Simulation summary

- trigonal HfPt3Se5Te3 (P3m1, #156), neutral selenium-site vacancy (V_Se) (site 2 of 5), 36-atom cell, from the pure elements: PET-OMat-S (machine-learned potential) (remark: doubtful: it includes the strain energy of another functional's geometry) defect formation energy 1.58 eV
- tetragonal Cu4P2Sc (P42/mnm, #136), neutral copper-site vacancy (V_Cu), 28-atom cell, from the pure elements: r2SCAN meta-GGA defect formation energy 0.20 eV
- cubic RuSeTe (P213, #198), neutral antisite ruthenium on the tellurium sublattice (Ru_Te), 24-atom cell, from the pure elements: AM05 (remark: doubtful: it includes the strain energy of another functional's geometry) defect formation energy 3.88 eV
- monoclinic As3Ga2In4Sb3 (Pm, #6), neutral antisite antimony on the arsenic sublattice (Sb_As) (site 3 of 3), 24-atom cell, from the pure elements: PET-MAD-S 1.6 (machine-learned potential) defect formation energy 0.29 eV
- tetragonal NiRh4 (I4/mmm, #139), neutral nickel-site vacancy (V_Ni), 25-atom cell, Rh-rich: PET-OMat-S (machine-learned potential) defect formation energy 1.63 eV
- monoclinic AsIn3NSb (Cm, #8), neutral nitrogen-site vacancy (V_N), 36-atom cell, from the pure elements: HSE06 hybrid DFT (remark: doubtful: it includes the strain energy of another functional's geometry) defect formation energy 0.06 eV
- tetragonal CuMn2Rh9 (P4/mmm, #123), neutral rhodium-site vacancy (V_Rh) (site 1 of 4), 48-atom cell, from the pure elements: DFT (PBEsol) defect formation energy 1.95 eV
- LuRh2 Laves phase, neutral antisite lutetium on the rhodium sublattice (Lu_Rh), 24-atom cell, Lu-rich: HSE06 hybrid DFT (remark: doubtful: it includes the strain energy of another functional's geometry) defect formation energy 0.14 eV
- tetragonal AuSnSrZn2 (I4mm, #107), neutral gold-site vacancy (V_Au), 25-atom cell, from the pure elements: MS1 (remark: doubtful: it includes the strain energy of another functional's geometry) defect formation energy 1.73 eV
- monoclinic Ni5Ta2 (C2/c, #15), neutral interstitial tantalum (Ta_i), 28-atom cell, Ni-rich: rVV10 (remark: doubtful: it includes the strain energy of another functional's geometry) defect formation energy 7.58 eV
- monoclinic As5Nb2P3Ta2 (Cm, #8), neutral antisite arsenic on the phosphorus sublattice (As_P) (next to 3 As, 2 Nb and 1 Ta), 36-atom cell, from the pure elements: MS0 (remark: doubtful: it includes the strain energy of another functional's geometry) defect formation energy 0.14 eV
- tetragonal MoTa14W (P4/mmm, #123), neutral tantalum-site vacancy (V_Ta) (site 2 of 5), 32-atom cell, from the pure elements: HSE06 hybrid DFT (remark: doubtful: it includes the strain energy of another functional's geometry) defect formation energy 3.27 eV